formula	space group	case	functional	mean density of states in a window of roughly ±0.2 eV centred on E$_F$ [states/eV per atom]
Sc$_2$YGe$_4$	Immm	cell parameters taken from YSc$_2$Si$_4$	rev-vdW-DF2	0.324
InScSeTe$_2$	R$\bar{3}$m	-	r²SCAN+D3(BJ)	0.158